Relaxed structures from a DFT study of interstitial Ru in InAlP2 (P-4m2)

They can include metastable forms and reference structures, such as a clean host or a free molecule. Learned potentials proposed many of the starting structures, and made any amorphous part.

A periodic cell (Al12In12P24Ru, charge +2), relaxed in r2SCAN:
49
Lattice="-4.0164 -8.0328 -5.6938 4.0164 -8.0328 5.6938 -8.0328 4.0164 5.6938" pbc="T T T"
P -3.917 -6.14 -4.094
Al -6.006 -6.097 -2.853
Al -2.009 -10.181 -2.691
Al -1.996 -5.902 -2.702
P -2.04 -8.05 -1.588
P -5.895 -4.026 -1.647
P -2.015 -12.16 -1.467
P -6.094 -8.021 -1.496
P -1.985 -3.922 -1.481
In -7.853 -4.027 -0.165
In -4.084 -8.037 0.004
In -3.995 -3.998 0.051
P -0.016 -10.055 1.506
P -4.056 -6.027 1.544
P -0.054 -6.015 1.534
P -4.034 -10.051 1.553
P -8.144 -5.934 1.578
Ru -10.076 -4.02 1.564
P -8.131 -2.094 1.563
P -4.037 -1.992 1.575
P 0.085 -1.899 1.627
Al -2.01 -10.016 2.808
Al -6.064 -5.982 2.845
Al 1.96 -6.038 2.813
Al -6.04 -10.013 2.857
Al -2.056 -6.027 2.853
Al -6.057 -2.045 2.855
Al -2.024 -1.957 2.884
P -6.057 -8.012 4.114
P -2.061 -8.046 4.143
P 1.852 -8.046 4.081
P -6.007 -4.014 4.147
P -2.003 -4.006 4.112
P -6.06 -0.019 4.132
P -6.019 -12.043 4.212
In 3.831 -8.039 5.513
In -7.991 -8.097 5.718
In -4.076 -8.043 5.686
In -0.097 -8.028 5.73
In -8.002 -4.009 5.658
In -3.994 -4.007 5.687
In -0.047 -4.032 5.717
In -4.103 0.011 5.727
In -7.99 0.06 5.745
P -4.007 -6.025 7.248
P -0.001 -6.022 7.272
P -4.04 -2.012 7.267
Al -6.041 -6.026 8.489
Al -2.009 -6.044 8.571

A periodic cell (Al12In12P24Ru, charge +4), relaxed in r2SCAN with forces of up to 0.12 eV/Å left:
49
Lattice="-4.0164 -8.0328 -5.6938 4.0164 -8.0328 5.6938 -8.0328 4.0164 5.6938" pbc="T T T"
P -3.893 -6.141 -4.108
Al -5.977 -6.083 -2.877
Al -1.982 -10.232 -2.718
Al -1.985 -5.87 -2.716
P -5.87 -4.028 -1.666
P -2.022 -8.068 -1.64
P -2.013 -12.196 -1.47
P -6.063 -8.011 -1.53
P -1.962 -3.907 -1.478
In -7.818 -4.041 -0.171
In -4.074 -8.03 0.011
In -3.975 -3.994 0.039
P -4.012 -10.055 1.542
P 0 -10.069 1.494
P -4.051 -6.02 1.541
P -0.049 -6.023 1.515
P -8.125 -5.946 1.563
Ru -10.039 -4.016 1.59
P -8.12 -2.105 1.55
P -4.02 -1.985 1.563
P 0.105 -1.896 1.6
Al -1.983 -10.02 2.812
Al -6.059 -5.987 2.837
Al -2.046 -6.03 2.845
Al -6.033 -2.044 2.835
Al -6.023 -10 2.865
Al -2.007 -1.953 2.851
P 1.858 -8.053 4.064
P -6.038 -8.003 4.105
P -2.049 -8.048 4.128
P -5.996 -4.014 4.127
P -1.998 -3.996 4.09
P -6.033 -0.019 4.102
P -6.001 -12.029 4.22
In 3.834 -8.028 5.511
In -7.979 -8.101 5.703
In -4.064 -8.034 5.687
In -0.087 -8.02 5.716
In -7.973 -4.028 5.676
In -3.981 -4.004 5.695
In -0.044 -4.035 5.701
In -7.949 0.049 5.735
In -4.067 -0.002 5.718
P -3.986 -6.021 7.239
P 0.019 -6.015 7.269
P -4.021 -2.011 7.254
Al -6.017 -6.028 8.482
Al -6.058 -2.038 8.489
Al -1.988 -6.025 8.572

A periodic cell (Al12In12P24Ru, charge +4, atomic moments summing to 1.5 μB), relaxed in r2SCAN:
49
Lattice="-4.0164 -8.0328 -5.6938 4.0164 -8.0328 5.6938 -8.0328 4.0164 5.6938" pbc="T T T"
Al -2.021 -10.019 -2.823
Al -6.082 -6.036 -2.828
Al -1.994 -6.026 -2.636
P -2.034 -12.054 -1.592
P -6.007 -8.029 -1.591
P -5.959 -4.024 -1.592
P -2.009 -8.061 -1.5
P -2.002 -3.996 -1.487
In -0.127 -11.905 -0.012
In -4.037 -8.033 0.004
In -0.011 -8.016 0.048
In -7.886 -4.169 -0.011
In -4.012 -4.035 0.049
In 0.014 -4.034 0.041
In -0.11 -0.155 -0.023
P 0.159 -14.07 1.518
P -3.985 -10.054 1.511
P -8.182 -2.011 1.517
P -4.03 -2.005 1.538
P 0.006 -10.022 1.599
P -8.04 -6.083 1.591
P -4.02 -6.06 1.582
P 0.004 -6.023 1.574
P -0.004 -2.03 1.589
Al -6.011 -10.047 2.662
Al -2.03 -10.035 2.842
Al -6.014 -5.959 2.812
Al -2 -6.009 2.843
Al 2.001 -10.061 2.887
Al -5.95 -2.009 2.882
Al -2.033 -2.016 2.854
P -1.983 -8.028 4.118
P 1.985 -8.022 4.115
P -6.078 -4.015 4.15
P -2.027 -4.016 4.121
P -6.055 0.012 4.13
P -6.005 -11.925 4.179
P -6.011 -8.179 4.181
In -0.023 -4.006 5.65
In -4.007 -0.009 5.645
Ru -6.027 -10.036 5.71
In 0 -8.036 5.696
In -3.879 -7.882 5.702
In -4.017 -3.989 5.651
P 0.008 -5.994 7.217
P -4.033 -2 7.204
P -4.029 -5.955 7.282
Al -1.987 -6.073 8.486
Al -6.015 -2.005 8.515

A periodic cell (Al12In12P24Ru), relaxed in r2SCAN:
49
Lattice="-4.0164 -8.0328 -5.6938 4.0164 -8.0328 5.6938 -8.0328 4.0164 5.6938" pbc="T T T"
P -3.852 -6.149 -4.031
Al -5.953 -6.087 -2.854
Al -1.978 -10.114 -2.602
Al -1.962 -5.91 -2.618
P -6.024 -4.045 -1.571
P -6.053 -8.009 -1.486
P -1.947 -12.131 -1.427
P -1.965 -7.999 -1.408
P -1.988 -3.916 -1.402
In -8.229 -4.039 -0.302
In -4.02 -7.984 0.028
In 0.043 -8.022 0.106
In -4.066 -4.002 0.062
In 0.066 -3.9 0.109
P -3.972 -10.023 1.511
P 0.043 -10.096 1.583
P -4.06 -6.009 1.606
P 0.006 -5.971 1.612
P -8.186 -5.913 1.576
P -8.175 -2.112 1.56
P -4.032 -1.991 1.593
Ru -10.057 -4.006 1.71
P 0.137 -1.87 1.687
Al -6.053 -9.976 2.638
Al -1.986 -10.063 2.833
Al -6.119 -5.979 2.833
Al -6.105 -2.052 2.824
Al -2.025 -6.018 2.879
Al -1.979 -1.943 2.876
P -6.044 -12.082 3.654
P -6.075 -8.06 4.044
P -1.993 -8.065 4.132
P 2.064 -8.05 4.118
P -1.982 -3.992 4.136
P -6.104 0.009 4.064
P -6.062 -4.013 4.154
In -7.828 -12.062 5.428
In -4.08 -8.158 5.607
In -4.021 -4.012 5.646
In 0.047 -8.083 5.657
In 0 -4.039 5.722
In -4.131 0.109 5.653
In -7.931 -8.148 5.778
P -4.057 -6.105 7.11
P -4.086 -1.951 7.14
P 0.077 -6.089 7.196
Al -2.016 -6.136 8.319
Al -5.978 -6.043 8.534
Al -6.005 -2.001 8.555

A periodic cell (Al12In12P24Ru, atomic moments summing to 1.7 μB), relaxed in r2SCAN with forces of up to 0.12 eV/Å left:
49
Lattice="-4.0164 -8.0328 -5.6938 4.0164 -8.0328 5.6938 -8.0328 4.0164 5.6938" pbc="T T T"
Al -5.995 -6.066 -2.875
Al -1.997 -10.117 -2.735
Al -1.982 -5.947 -2.741
P -5.957 -4.028 -1.609
P -1.994 -12.11 -1.508
P -6.045 -8.031 -1.539
P -1.997 -8.033 -1.503
P -1.99 -3.96 -1.505
In -7.964 -4.021 -0.14
In -8.064 -7.998 0.002
In -4.029 -8.02 -0.006
In -4.008 -4.01 0.03
In 0.03 -3.974 0.045
P 0.011 -10.057 1.535
P -4.011 -10.04 1.533
P 0.061 -14.118 1.58
P -8.071 -5.985 1.563
P -4.03 -6.024 1.56
P -0.008 -6.014 1.557
Ru -10.046 -4.017 1.639
P -8.061 -2.042 1.553
P -4.022 -1.999 1.562
P 0.042 -1.958 1.593
Al -6.027 -10.024 2.804
Al -1.996 -10.037 2.814
Al -6.049 -6.008 2.841
Al -2.017 -6.029 2.848
Al -6.045 -2.015 2.837
Al -1.998 -1.992 2.845
P -6.023 -12.055 4.05
P -6.038 -8.038 4.114
P -2.023 -8.047 4.126
P 1.952 -8.041 4.09
P -6.017 -4.012 4.136
P -2 -4.016 4.127
P -6.045 0.005 4.126
In -7.997 -8.086 5.724
In -4.038 -8.066 5.681
In -0.027 -8.047 5.689
In -8.004 -4.012 5.698
In -4.01 -4.01 5.676
In -0.012 -4.03 5.7
P -4.019 -6.034 7.214
P 0.011 -6.043 7.234
P -4.028 -1.997 7.224
Al -6.02 -6.034 8.508
Al -2.011 -6.049 8.501
Al -6.03 -2.008 8.515
In -4.076 -4.027 11.247

A periodic cell (Al12In12P24Ru, charge -2), relaxed in r2SCAN with forces of up to 0.12 eV/Å left:
49
Lattice="-4.0164 -8.0328 -5.6938 4.0164 -8.0328 5.6938 -8.0328 4.0164 5.6938" pbc="T T T"
Al -6.045 -6.037 -2.871
P -1.981 -4.058 -1.584
P -6.044 -4.027 -1.557
P -1.981 -12.075 -1.517
P -1.998 -8.066 -1.531
P -6.02 -8.047 -1.547
In -3.993 -3.997 -0.058
In -3.998 -12.046 0.038
In -8.022 -8.057 0.022
In -4.01 -8.04 0.016
In -8.048 -4.057 -0.006
In -0.02 -0.068 0.056
P 0.006 -10.097 1.544
P -8.033 -6.033 1.542
P -3.99 -5.984 1.518
P -3.976 -2.008 1.538
P -0.04 -14.107 1.648
P -4.045 -10.033 1.59
P 0.004 -6.064 1.564
P 0.022 -2.083 1.576
P -7.981 -2.046 1.62
Al -2.011 -10.054 2.841
Al -6.008 -5.904 2.789
Al -10.027 -2.074 2.799
Al -6.001 -1.979 2.813
Al -10.02 -6.052 2.87
Al -2.01 -6.042 2.861
Al 2.014 -6.043 2.871
Al -1.984 -2.025 2.853
Al -6.038 -10.001 2.979
P -6.026 -7.878 4.001
P -6.067 -12.062 4.092
P 2.011 -8.063 4.148
P -5.995 -3.958 4.148
P -5.998 0.009 4.145
P -2.048 -8.055 4.15
P -1.998 -4.03 4.162
In -7.925 -8.134 5.686
In -4.133 -8.118 5.682
In -0.014 -8.027 5.677
In -8.015 -4.068 5.698
In -4.003 -4.034 5.736
In -8.023 -0.051 5.679
Ru -6.041 -10.282 5.933
P -4.033 -6.069 7.228
P -0.041 -6.04 7.256
P -4.01 -2.013 7.28
Al -6.019 -6.054 8.534
Al -2.041 -6.005 8.567

A periodic cell (Al12In12P24Ru, charge -1, atomic moments summing to 0.8 μB), relaxed in r2SCAN:
49
Lattice="-4.0164 -8.0328 -5.6938 4.0164 -8.0328 5.6938 -8.0328 4.0164 5.6938" pbc="T T T"
Ru -3.842 -7.993 -3.195
Al -2.064 -9.961 -2.89
Al -5.975 -6.073 -2.851
P -2.034 -12 -1.597
P -2.028 -4.052 -1.593
P -5.98 -8.059 -1.495
P -2.053 -8.017 -1.465
P -6.023 -4.061 -1.518
In -3.987 -12.062 0.015
In -8.022 -8.019 0.029
In -0.024 -8.009 0.047
In -8.04 -4.021 0.014
In -3.99 -4.02 0.004
In -4.009 -8.03 0.133
P -0.027 -13.859 1.544
P -0.009 -10.062 1.543
P -4.006 -10.083 1.602
P -8.047 -6.007 1.582
P -4.015 -5.981 1.611
P -0.02 -5.972 1.558
P -0.064 -2.159 1.588
P -8.033 -2.016 1.559
P -4.01 -2.02 1.571
Al 1.99 -10.076 2.832
Al 1.981 -5.991 2.841
Al -10.078 -2.061 2.783
Al -6.022 -2.02 2.843
Al -6.025 -10.058 2.85
Al -1.99 -10.093 2.879
Al -6.033 -5.998 2.862
Al -2.002 -6.01 2.89
Al -2.005 -2.027 2.876
P -6.005 -12.073 4.107
P -1.986 -8.054 4.145
P -5.99 -8.03 4.111
P 1.985 -8.036 4.086
P -5.996 -0.009 4.123
P -6.048 -4.007 4.17
P -2.02 -4.026 4.206
In -8.042 -7.986 5.58
In -8.045 0.004 5.604
In 0.033 -8.053 5.71
In -4 -8.05 5.697
In -4.037 -4.018 5.723
P -4.022 -6.041 7.252
P 0.027 -6.047 7.253
P -4.029 -2.007 7.271
Al -1.992 -6.045 8.515
In -4.021 -3.996 11.29

A periodic cell (Al12In12P24Ru, charge +1, atomic moments summing to 0.8 μB), relaxed in r2SCAN:
49
Lattice="-4.0164 -8.0328 -5.6938 4.0164 -8.0328 5.6938 -8.0328 4.0164 5.6938" pbc="T T T"
P -3.901 -6.145 -4.072
Al -5.989 -6.095 -2.857
Al -1.987 -5.931 -2.652
Al -2.006 -10.121 -2.64
P -5.948 -4.038 -1.613
P -1.99 -12.131 -1.454
P -6.072 -8.016 -1.488
P -2.017 -8.023 -1.452
P -1.991 -3.93 -1.451
In -8.012 -4.035 -0.227
In -4.06 -8.012 0.041
In 0.021 -8.021 0.054
In -4.027 -4.004 0.06
In 0.044 -3.937 0.079
P 0.006 -10.077 1.549
P -4.017 -10.043 1.544
P -4.07 -6.013 1.589
P -0.031 -5.989 1.583
P -8.165 -5.928 1.573
P -8.151 -2.103 1.556
P -4.043 -1.994 1.586
P 0.091 -1.887 1.645
Ru -10.065 -4.012 1.651
Al -6.056 -10.006 2.762
Al -2.004 -10.039 2.823
Al -6.103 -5.978 2.848
Al 1.984 -6.021 2.842
Al -6.087 -2.046 2.843
Al -2.05 -6.02 2.871
Al -2.012 -1.953 2.881
P -6.044 -12.062 3.968
P -2.04 -8.054 4.14
P -6.076 -8.035 4.084
P 1.933 -8.047 4.096
P -2.004 -3.998 4.132
P -6.089 -0.001 4.101
P -6.053 -4.01 4.159
In -7.974 -8.116 5.748
In -4.088 -8.093 5.653
In -0.043 -8.056 5.698
In -4.022 -4.005 5.668
In -0.028 -4.031 5.718
In -4.119 0.052 5.691
P -4.039 -6.058 7.184
P 0.025 -6.051 7.234
P -4.068 -1.984 7.212
Al -2.023 -6.077 8.452
Al -6.022 -6.038 8.514
In -4.055 -4.024 11.181

A periodic cell (Al12In12P24Ru, charge +3, atomic moments summing to 0.7 μB), relaxed in r2SCAN with forces of up to 0.11 eV/Å left:
49
Lattice="-4.0164 -8.0328 -5.6938 4.0164 -8.0328 5.6938 -8.0328 4.0164 5.6938" pbc="T T T"
P -3.92 -6.14 -4.096
Al -6.009 -6.089 -2.859
Al -1.994 -10.211 -2.699
Al -2.007 -5.879 -2.701
P -5.891 -4.026 -1.651
P -2.04 -8.059 -1.609
P -2.027 -12.179 -1.464
P -6.082 -8.017 -1.509
P -1.985 -3.909 -1.473
In -7.842 -4.035 -0.163
In -4.094 -8.032 0.023
In -3.997 -3.994 0.055
P -0.018 -10.063 1.508
P -4.058 -6.022 1.546
P -0.061 -6.019 1.531
P -4.031 -10.055 1.551
P -8.137 -5.942 1.572
Ru -10.068 -4.019 1.591
P -8.139 -2.099 1.561
P -4.04 -1.988 1.573
P 0.09 -1.894 1.613
Al -2.009 -10.017 2.815
Al -6.062 -5.985 2.845
Al 1.961 -6.047 2.81
Al -6.037 -10.002 2.866
Al -2.059 -6.028 2.858
Al -6.054 -2.047 2.85
Al -2.029 -1.954 2.871
P -6.058 -8.005 4.116
P -2.06 -8.048 4.142
P 1.841 -8.049 4.077
P -6.012 -4.016 4.142
P -2.008 -3.998 4.104
P -6.053 -0.02 4.122
P -6.022 -12.036 4.225
In 3.817 -8.028 5.515
In -7.996 -8.096 5.711
In -4.077 -8.032 5.689
In -0.103 -8.023 5.736
In -7.99 -4.02 5.678
In -3.995 -4.003 5.693
In -0.056 -4.035 5.717
In -7.977 0.05 5.741
In -4.09 -0.002 5.722
P -4.005 -6.019 7.25
P -0.002 -6.017 7.274
P -4.037 -2.012 7.267
Al -6.039 -6.025 8.49
Al -2.006 -6.039 8.574

A periodic cell (Al12In12P24Ru, charge +3, atomic moments summing to 2.2 μB), relaxed in r2SCAN:
49
Lattice="-4.0164 -8.0328 -5.6938 4.0164 -8.0328 5.6938 -8.0328 4.0164 5.6938" pbc="T T T"
Ru -3.955 -8.117 -3.091
Al -6.121 -5.926 -2.805
P -5.931 -8.015 -1.571
P -2.045 -4 -1.557
P -2.037 -12.099 -1.544
P -2.077 -8.047 -1.547
P -6.033 -3.985 -1.486
In -4.029 -12.04 0.014
In -8.034 -3.995 0.041
In -4.018 -4.009 0.028
In -4.028 -8.023 0.194
P -4.024 -1.994 1.546
P -0.048 -14.004 1.627
P -4.006 -10.082 1.59
P -0.029 -10.092 1.563
P -7.999 -6.018 1.552
P -4.015 -5.97 1.603
P -0.026 -5.992 1.554
P 0.004 -2.147 1.595
P -8.019 -1.986 1.554
Al -6.02 -10.045 2.844
Al -6.017 -2.017 2.846
Al -9.975 -1.948 2.836
Al -2.019 -10.044 2.891
Al -9.959 -6.115 2.851
Al -6.019 -6.019 2.876
Al -2.016 -6.014 2.88
Al -2.092 -2.071 2.873
P -5.974 -12.051 4.13
P -5.979 -8.048 4.126
P -1.991 -8.026 4.137
P 1.943 -8.04 4.097
P -6.044 -4.013 4.144
P -5.961 0.013 4.1
P -2.02 -4.027 4.179
In -8.008 -0.1 5.536
In -8.009 -7.968 5.564
In -3.985 -8.02 5.69
In -0.016 -8.02 5.707
In -7.975 -4.028 5.749
In -4.04 -4.027 5.707
In -4.045 -0.008 5.741
P -4.014 -6.029 7.241
P -0.009 -6.012 7.234
P -3.999 -2.021 7.242
Al -6.014 -6.037 8.499
Al -2.01 -6.013 8.512
Al -6.021 -2.014 8.497
In -4.028 -3.945 11.175

A periodic cell (Al12In12P24Ru, charge -1, atomic moments summing to 0.8 μB), relaxed in r2SCAN with forces of up to 0.12 eV/Å left:
49
Lattice="-4.0164 -8.0328 -5.6938 4.0164 -8.0328 5.6938 -8.0328 4.0164 5.6938" pbc="T T T"
Al -6.037 -6.011 -2.852
Al -2.026 -10.022 -2.806
Al -2.044 -5.98 -2.836
P -2.044 -12.053 -1.569
P -2.033 -7.999 -1.559
P -6.187 -4.048 -1.614
P -1.825 -4.028 -1.586
P -6.024 -7.997 -1.523
In -4.009 -12.037 0.043
In -8.028 -8.007 0.028
In -4.014 -7.997 0.021
In -8.017 -4.01 0.084
In -0.004 -3.977 0.128
In -3.99 -3.936 0.094
P -0.019 -14.007 1.521
P -0.006 -10.015 1.456
P -3.976 -10.007 1.557
P -8.038 -6.025 1.619
P -4 -5.989 1.575
P 0.003 -6.031 1.597
P -8.042 -1.987 1.578
P -4.028 -1.937 1.625
P -0.014 -1.94 1.606
Al -5.977 -10.039 2.85
Al -1.958 -10.018 2.89
Al 1.963 -10.037 2.888
Al -6.005 -6.003 2.871
Al -2.005 -6.006 2.888
Al 2.017 -6.029 2.859
Al -6.047 -1.962 2.891
Al -2.016 -1.967 2.9
Ru -0.009 -11.725 3.198
P -5.978 -8.026 4.13
P 2.008 -8.023 4.142
P -6.007 -3.983 4.148
P -5.993 -12.041 4.161
P -2.018 -8.012 4.16
P -1.998 -3.989 4.163
P -6.049 0.031 4.206
In -8.03 -7.996 5.611
In -8.025 -12.018 5.679
In -4.006 -8.005 5.734
In 0.002 -8.031 5.678
In -8.039 -3.964 5.662
In -4.007 -4.007 5.72
P -0.028 -6.04 7.241
P -4.037 -5.995 7.276
P -3.997 -1.993 7.269
Al -2.019 -6.015 8.56

A periodic cell (Al12In12P24Ru, charge -1, atomic moments summing to 0.9 μB), relaxed in r2SCAN with forces of up to 0.19 eV/Å left:
49
Lattice="-4.0164 -8.0328 -5.6938 4.0164 -8.0328 5.6938 -8.0328 4.0164 5.6938" pbc="T T T"
Al -2.02 -10.091 -2.853
Al -5.982 -6.051 -2.856
P -6.005 -8.055 -1.6
P -2.021 -8.081 -1.562
P -1.993 -4.063 -1.555
P -2.031 -12.09 -1.55
P -5.993 -4.06 -1.547
In -4.023 -8.07 0.03
In -0.01 -8.084 -0.013
In -8.004 -4.085 0.012
In -3.994 -4.061 0.012
In 0.008 -4.06 0.016
P 0.026 -14.088 1.524
P 0.049 -10.091 1.537
P -0.029 -6.084 1.542
P -8.021 -2.06 1.55
P -3.924 -10.071 1.589
P -8.036 -6.095 1.552
P -4.025 -6.06 1.562
P -4.015 -2.049 1.558
P -0.012 -2.044 1.552
Al -5.964 -10.092 2.839
Al -1.948 -10.089 2.839
Al -6.028 -6.088 2.847
Al 1.968 -6.069 2.845
Al -10.029 -2.056 2.84
Al -2.009 -6.083 2.857
Al -6.02 -2.053 2.851
Al -2.022 -2.054 2.879
P -5.978 -12.097 4.15
P -5.982 -8.082 4.142
P -1.979 -8.085 4.149
P 2.022 -8.084 4.138
P -6.041 -4.068 4.126
P -1.996 -4.076 4.088
P -6.028 -0.044 4.139
In -8.016 -8.075 5.651
In -3.992 -8.078 5.7
In 0.024 -8.077 5.702
In -4.037 -4.073 5.661
In -0.013 -4.059 5.735
In -4.013 -0.07 5.669
In -8.001 3.974 5.677
Ru -2.19 -2.115 5.991
P -3.983 -6.065 7.242
P 0.023 -6.074 7.256
P -4.026 -2.053 7.411
Al -5.988 -6.071 8.532
Al -1.982 -6.058 8.547

A periodic cell (Al12In12P24Ru, charge -2), relaxed in r2SCAN with forces of up to 0.19 eV/Å left:
49
Lattice="-4.0164 -8.0328 -5.6938 4.0164 -8.0328 5.6938 -8.0328 4.0164 5.6938" pbc="T T T"
Al -6.061 -6.021 -2.86
P -2.014 -8.011 -1.588
P -2.003 -4.037 -1.6
P -2.011 -12.048 -1.544
P -6.029 -8.031 -1.54
P -6.051 -4.011 -1.546
In -4.007 -12.044 0.034
In -8.02 -8.024 0.044
In -4.001 -8.031 0
In -8.068 -3.977 0.007
In -4.003 -4.02 -0.045
P -0.015 -10.045 1.537
P -4.011 -6.008 1.546
P -0.004 -6.029 1.543
P -3.966 -2.016 1.531
P 0.022 -2.006 1.531
P -0.058 -14.064 1.618
P -4.042 -10.029 1.579
P -8.021 -5.993 1.558
P -7.958 -1.999 1.613
Al -10.034 -2.008 2.714
Al -2.02 -10.041 2.844
Al 1.996 -10.046 2.829
Al -10.031 -6.021 2.845
Al 2.009 -6.022 2.848
Al -5.973 -2.013 2.83
Al -1.973 -2.002 2.842
Al -6.016 -6.003 2.877
Al -2.008 -6.026 2.853
Al -6.032 -10.047 2.961
P -6.029 -12.101 4.08
P -6.033 -7.994 4.082
P -2.025 -8.037 4.149
P 2.016 -8.037 4.131
P -5.993 -3.998 4.163
P -1.998 -4.011 4.155
P -5.998 -0.033 4.17
In -8.013 -12.017 5.686
Ru -6.041 -10.038 5.709
In -8.016 -8.065 5.698
In -4.057 -8.055 5.698
In 0.008 -8.032 5.675
In -8.044 -4.024 5.665
In -4.001 -4.018 5.731
In -8.047 -0.004 5.67
P -4.026 -6.042 7.247
P -0.046 -6.045 7.251
P -4.001 -2.006 7.276
Al -2.036 -6.061 8.579

A periodic cell (Al12In12P24Ru, charge -2), relaxed in r2SCAN with forces of up to 0.12 eV/Å left:
49
Lattice="-4.0164 -8.0328 -5.6938 4.0164 -8.0328 5.6938 -8.0328 4.0164 5.6938" pbc="T T T"
In -4.023 -8.048 -5.656
Al -5.97 -6.041 -2.833
P -2.022 -12.021 -1.555
P -2.001 -4.072 -1.587
P -5.99 -4.027 -1.554
P -6.022 -8.047 -1.53
P -2.35 -8.038 -1.494
In -4.006 -12.023 0.021
In -0.032 -12.042 0.016
In -0.169 -8.015 0.014
In -8.037 -4.05 -0.039
In -3.981 -4.039 0.003
In -0.012 -4.03 -0.015
In -4.12 -7.998 0.198
P 0.037 -14.058 1.548
P -8.006 -6.058 1.476
P -7.958 -2.044 1.499
P -3.961 -2.005 1.54
P 0.024 -2.035 1.549
P -4.046 -10.062 1.649
P -0.007 -10.03 1.569
P -0.025 -6.013 1.579
P -4.068 -5.958 1.661
Al -5.996 -2.016 2.818
Al 1.999 -10.068 2.864
Al -6.068 -10.02 2.904
Al -1.99 -10.041 2.877
Al -2.021 -5.989 2.883
Al 1.986 -6.007 2.868
Al -10.006 -5.947 2.866
Al -6.132 -5.918 2.903
Al -9.978 -2.135 2.866
Al -1.965 -2.008 2.854
Ru -8.315 -4.096 3.066
P -6.06 -12.053 4.14
P -6.065 -7.98 4.146
P 2.011 -8.037 4.136
P -6.049 -0.004 4.111
P -2.007 -8.016 4.153
P -2.024 -3.992 4.194
P -6.014 -3.932 4.162
In -4.048 -8.058 5.692
In 0.01 -8.028 5.703
In -4.074 -4.013 5.742
In -4.05 -0.018 5.66
P -4.024 -6.043 7.262
P 0.021 -6.019 7.266
P -4.035 -1.988 7.28
Al -2.011 -6.025 8.542

A periodic cell (Al12In12P24Ru, atomic moments summing to 1.5 μB), relaxed in r2SCAN with forces of up to 0.20 eV/Å left:
49
Lattice="-4.0164 -8.0328 -5.6938 4.0164 -8.0328 5.6938 -8.0328 4.0164 5.6938" pbc="T T T"
Al -6.047 -6.064 -2.896
Al -2.025 -6.074 -2.868
Al -2.057 -10.143 -2.829
P -6.025 -8.054 -1.587
P -1.997 -8.118 -1.554
P -6.034 -4.058 -1.607
P -2.046 -4.073 -1.554
P -2.048 -12.133 -1.531
In -8.083 -3.978 -0.163
In -8.051 -7.964 -0.062
In -0.019 -12.109 -0.006
In -4.037 -8.058 -0.004
In -4.054 -4.032 -0.009
In -0.011 -0.047 -0.011
In -0.018 -8.088 0.068
P -8.07 -1.661 1.449
P -0.018 -14.112 1.537
P -4.049 -10.08 1.53
P -4.051 -6.045 1.536
P -0.014 -6.035 1.531
P -0.016 -2.059 1.533
P -4.039 -2.032 1.539
P -0.021 -10.121 1.558
P -8.089 -6.026 1.608
Ru -8.033 -3.629 2.449
Al -6.069 -10.069 2.794
Al -2.038 -10.087 2.811
Al 1.986 -10.114 2.838
Al -6.068 -6.072 2.823
Al 1.978 -6.071 2.845
Al -2.024 -6.025 2.797
Al -6.052 -2.047 2.812
Al -2.026 -2.035 2.815
P -6.095 -12.089 4.053
P -6.089 -8.078 4.083
P 1.997 -8.095 4.113
P -1.983 -8.044 4.051
P -6.079 -4.092 4.141
P -2.052 -4.035 4.118
P -6.046 -0.022 4.099
In -4.03 -7.853 5.477
In -8.046 -0.035 5.649
In -0.014 -8.072 5.666
In -0.048 -4.059 5.68
In -4.045 -3.958 5.693
P -0.036 -6.067 7.218
P -4.061 -5.998 7.196
P -4.068 -1.944 7.213
Al -2.052 -6.076 8.479

A periodic cell (Al12In12P24Ru, atomic moments summing to 1.5 μB), relaxed in r2SCAN with forces of up to 0.33 eV/Å left:
49
Lattice="-4.0164 -8.0328 -5.6938 4.0164 -8.0328 5.6938 -8.0328 4.0164 5.6938" pbc="T T T"
P -4.04 -6.358 -4.199
Al -5.996 -6.016 -2.847
P -2.024 -12.061 -1.625
P -1.997 -8.041 -1.578
P -6.014 -8.014 -1.53
P -5.961 -3.982 -1.537
P -2.021 -3.999 -1.505
In -3.978 -12.056 0.001
In -8.018 -8.041 0.006
In -3.987 -8.023 -0.013
In 0.027 -4.072 0.037
In -7.993 -3.999 0.029
In -3.982 -3.99 0.109
P -3.979 -10.036 1.532
P -0.004 -6.105 1.534
P -8.011 -6.028 1.547
P 0.002 -2.039 1.536
P -0.019 -10.029 1.603
P -3.986 -6.038 1.567
P -8.012 -1.997 1.581
P -4.002 -1.964 1.604
Ru 0.102 -12.374 2.458
Al -5.987 -10.05 2.803
Al 1.998 -10.066 2.833
Al -10.036 -6.016 2.812
Al -5.999 -6.031 2.83
Al -10.033 -1.999 2.834
Al -2.008 -9.99 2.877
Al -1.986 -6.029 2.869
Al -6.012 -1.999 2.872
Al -1.986 -1.977 2.865
P -5.932 -12.066 4.084
P 2.003 -8.051 4.102
P -5.97 -8.046 4.094
P -5.987 -4.033 4.126
P -1.975 -4.004 4.135
P -1.993 -8.004 4.191
P -6.022 0.002 4.157
In -8.014 -8.083 5.536
In -8.016 -4.087 5.634
In -4.01 -8.034 5.72
In 0.046 -8.027 5.705
In -3.985 -4.033 5.688
P 0.029 -6.023 7.246
P -3.999 -2.023 7.239
P -4.015 -6.025 7.258
Al -1.98 -6.048 8.514
Al -6.019 -2.039 8.505
In -3.967 -4.186 11.206
